crystal; case; theory; remark; result
amorphous SiO₂ surface bearing 4.1 OH groups per nm²; "reaction [C4H12NSi]* + Ru(dmbd)(CO)3 → [C4H12NSi]Ru(dmbd)(CO)2* + CO (Ru(dmbd)(CO)3 = tricarbonyl(2,3-dimethylbutadiene)ruthenium) at a full inhibitor layer of bis(dimethylamino)dimethylsilane (bound by SiMe2(NMe2)2 + H* → SiC4H12N* + C2H7N; 2.1 per nm²), less one molecule per cell,, cell footprint 1.45 nm², gas pressure set to 10 Pa"; transition-state theory on optB88-vdW//r²SCAN+rVV10; "not checked against measurements; a higher saddle may lie on the way; an unconfirmed saddle; one patch of a glass that a learned potential made; the reference layer relaxed to a lower form; the slab has a lower form; with estimated vibrations"; "Arrhenius activation energy for reaction from the adsorbed state (250 °C) 1.96 eV; base-10 logarithm of the unimolecular rate constant from the adsorbed state in s⁻¹ at 250 °C -7.8; base-10 logarithm of the reverse rate coefficient in s⁻¹ at 250 °C 8.0; log10 of the reaction probability per surface collision at 250 °C -18.6"
β-Si₃N₄(0001) with mixed OH/NH termination (6.0 and 6.0 groups per nm², respectively); reaction O-H* + MoO2(acac)2 → O-MoO2(acac)* + Hacac (MoO2(acac)2 = bis(acetylacetonato)dioxomolybdenum), cell footprint 1.50 nm², gas pressure set to 10 Pa; transition-state theory on ωB97M-V//r²SCAN+rVV10; "r2SCAN+rVV10 missed its lab check on sticking probabilities; the slab has a lower form"; "Arrhenius activation energy for reaction from the adsorbed state (250 °C) 0.63 eV; base-10 logarithm of the unimolecular rate constant from the adsorbed state in s⁻¹ at 250 °C 6.4; base-10 logarithm of the reverse rate coefficient in s⁻¹ at 250 °C 8.8; log10 of the reaction probability per surface collision at 250 °C -0.8"
clean Ru(0001); "reaction Hf(MeCp)2Me(OMe) → C14H19HfO* + H* (by C-H scission; Hf(MeCp)2Me(OMe) = methoxo(methyl)bis(methylcyclopentadienyl)hafnium) at a full inhibitor layer of acetic acid (bound by AcOH → C2H3O2* + ½ H2; 7.6 per nm²), less one molecule per cell,, cell footprint 1.57 nm², gas pressure set to 10 Pa"; transition-state theory on rev-vdW-DF2//r²SCAN+rVV10; "not checked against measurements; with estimated vibrations"; "Arrhenius activation energy for reaction from the adsorbed state (250 °C) 1.82 eV; base-10 logarithm of the unimolecular rate constant from the adsorbed state in s⁻¹ at 250 °C -7.0; log10 of the reaction probability per surface collision at 250 °C -21.9"
amorphous Al₂O₃ surface bearing 7.2 OH groups per nm²; "reaction [CH3O3S]* + MoCl5 → Cl* + [CH3O3S]MoCl4 at a full inhibitor layer of methanesulfonic acid (bound by MeSO3H + OH* → CH3SO3* + H2O; 3.6 per nm²), cell footprint 1.11 nm², gas pressure set to 10 Pa"; transition-state theory on r²SCAN+rVV10; "not checked against measurements; from a constrained structure, not a true saddle; one patch of a glass that a learned potential made; the slab has a lower form; the true top may be higher; with estimated vibrations"; "Arrhenius activation energy for reaction from the adsorbed state (400 °C) 1.39 eV; log10(ν / s⁻¹) of the reaction out of the adsorbed state at 400 °C 13.2; base-10 logarithm of the unimolecular rate constant from the adsorbed state in s⁻¹ at 400 °C 2.8; log10 of the reaction probability per surface collision at 400 °C -8.8"
clean W(110); "reaction BuCCH → C6H9* + H* (by C-H scission; BuCCH = 1-hexyne), cell footprint 1.13 nm², gas pressure set to 10 Pa"; transition-state theory on r²SCAN+rVV10; this method missed its lab check on sticking probabilities; "Arrhenius activation energy for reaction from the adsorbed state (250 °C) 1.09 eV; log10(ν / s⁻¹) of the reaction out of the adsorbed state at 250 °C 13.7; base-10 logarithm of the unimolecular rate constant from the adsorbed state in s⁻¹ at 250 °C 3.2; base-10 logarithm of the reverse rate coefficient in s⁻¹ at 250 °C 1.7; log10 of the reaction probability per surface collision at 250 °C 0.0"